Calculated properties

* uncharged 180° domain wall in an NbOI2-type monolayer of NbOCl2, at +2% strain along the metal-oxygen chain axis with the other axis held, started between two pairs of chains, two walls per 4 cells: PBEsol (remark: not checked against measurements; the wall may be at a saddle, and functionals differ widely) domain-wall energy per unit length (negative when stripes are favoured) 0.67 meV/Å, wall width (from the steepest gradient between rows) 3.7 Å, polar displacement ratio u_max/u_0 (peak between walls over uniform layer) 1